crystal; system; theory; remark; result
gas-phase dissociative ionization e⁻ + Y(SMe)3 → Y(SMe)2⁺ + SMe + 2 e⁻; -; r2SCAN-D4//ωB97X-D3(BJ); not checked against measurements; thermochemical threshold at 0 K 9.47 eV
nickel at the (11-21)[1-100] symmetric tilt grain boundary in hcp ruthenium; most favorable segregation site, 1 solute per 0.84 nm²; DFT-r2SCAN; -; "distance between the nickel solute and its closest ruthenium neighbor 2.50 Å; net Bader charge of the Ni solute 0.02 e; m_Hirshfeld of the Ni solute 0.00 μB; Voronoi atomic volume of segregated Ni 13.4 Å³"
a free-standing (-101) film of 5 cation layers cut from monoclinic (P21/c) Hf0.5Zr0.5O2; Hf and Zr in alternate planes, bare; r2SCAN+rVV10; not checked against measurements; "⟨q_Bader⟩ of cations in cation layer 1 (numbered from the higher-E_vac side) 2.59 e; ⟨q_Bader⟩ of cations in cation layer 2 (numbered from the higher-E_vac side) 2.66 e; ⟨q_Bader⟩ of cations in cation layer 3 (numbered from the higher-E_vac side) 2.66 e; ⟨q_Bader⟩ of cations in cation layer 4 (numbered from the higher-E_vac side) 2.66 e; ⟨q_Bader⟩ of cations in cation layer 5 (numbered from the higher-E_vac side) 2.59 e"
Cl impurity at the bcc-Mo Σ19(116)[1-10] STGB; one segregated atom for every 0.61 nm² of boundary; DFT-PBEsol; the same calculation in r2SCAN missed its lab check; segregation energy at the preferred site with respect to the substitutional position in bulk Mo (negative = exothermic) -2.92 eV
the gas-phase dissociative electron attachment e⁻ + TMCTS → C3H13O4Si4⁻ (SMILES C[SiH]1O[SiH]O[SiH](C)O[SiH](C)O1) + CH3; parent molecule: 2,4,6,8-tetramethylcyclotetrasiloxane; r2SCAN-D4//ωB97X-D3(BJ); not checked against measurements; thermochemical threshold at 0 K 2.32 eV
gas-phase dissociative ionization e⁻ + SnCpCl3 → SnCpCl2 + Cl⁺ + 2 e⁻; -; PBE0-D3(BJ)//ωB97X-D3(BJ); not checked against measurements; thermochemical threshold at 0 K 16.50 eV
Ca-Zr co-doped wurtzite AlN with 16.7% Ca and 16.7% Zr on the cation sites; (0001) film, -1% epitaxial strain, one Al32Ca8Zr8N48 SQS supercell, single-domain state; DFT (LDA); not checked against measurements; "elastic modulus C11 270 GPa; elastic modulus C12 141 GPa; elastic modulus C13 126 GPa; elastic modulus C33 227 GPa; elastic modulus C44 71 GPa"
regular Al-Sn bond near the interface of amorphous Al2O3 on SnO(001); 0.7 Å into the SnO from interface 1, total charge 0, reaction: Al-Sn + H2O → Al-OH + H-Sn; r2SCAN+rVV10; "one path at one site in one model; an end point may not be fully relaxed; the reactants have a lower arrangement; not checked against measurements"; formation energy of the initial state from the neutral site and gas-phase H2O -0.56 eV